Calculated properties

## non-crystalline InGaZnO4, Ga atom (bonded to 4 O; 3.26 Å from the defect) at an O vacancy holding two H (charge 0; as two H on metals; the missing O was bonded to 2 In and 1 Zn; nearest metals In at 2.0 Å, In at 2.4 Å, Zn at 3.2 Å, Ga at 3.3 Å and Ga at 3.6 Å)
LAK on r2SCAN geometries results
remark: such values missed their lab check; a learned potential made the glass
quadrupole coupling C_Q of ⁷¹Ga: 25.1 MHz